TlMnGaF6 [No. 149]
functional: r²SCAN+U
m_e* in the ab plane: 0.58 m₀
electron effective mass along [001]: 0.53 m₀

BaZrSeS2 [No. 123]
functional: r²SCAN+rVV10
m_e* in the ab plane: 0.31 m₀
electron effective mass along [001]: 0.20 m₀

C14H14Br2N4Pb [No. 13]
functional: r²SCAN+rVV10
electron effective mass along b: 8.9 m₀

K4LaTb3Se8 [R-3m]
functional: r²SCAN+rVV10
m_e* in the ab plane: 0.54 m₀
electron effective mass along [001]: 0.79 m₀

RbKPbO3 [No. 15]
functional: r²SCAN
electron effective mass along [001]: 0.45 m₀
electron effective mass along b: 0.57 m₀
electron effective mass perpendicular to the bc plane: 0.60 m₀

C19H14F3OP [No. 2]
functional: r²SCAN+rVV10
electron m* at 24° relative to the a axis: 3.5 m₀
electron effective mass at 26° from the normal to the ac plane: 14 m₀
m_e* (14° from [001]): 32 m₀

AcMo3(BO3)4 [No. 155]
functional: r²SCAN+U
m_e* in the ab plane: 8.2 m₀
electron effective mass along [001]: 18 m₀

KSrMoF6 [P-31c]
functional: r²SCAN+U
m_e* in the ab plane: 0.61 m₀
electron effective mass along [001]: 0.58 m₀

LiBa2Cu3O6 [No. 69]
functional: r²SCAN
electron effective mass along [001]: 0.81 m₀
electron effective mass along b: 1.6 m₀
electron effective mass along the a axis: 33 m₀

TlCrTeO6 [No. 163]
functional: r²SCAN
m_e* in the ab plane: 0.33 m₀
electron effective mass along [001]: 0.29 m₀

Y5O4F7 [No. 41]
functional: r²SCAN
electron effective mass along [001]: 1.8 m₀
electron effective mass along the a axis: 2.1 m₀
electron effective mass along b: 4.0 m₀

C12H23PSe [No. 2]
functional: r²SCAN+rVV10
electron effective mass at 5° from the normal to the bc plane: 0.97 m₀
effective mass m_n* for electrons 16° away from [011]: 3.3 m₀
effective mass m_n* for electrons 10° away from [01−1]: 4.7 m₀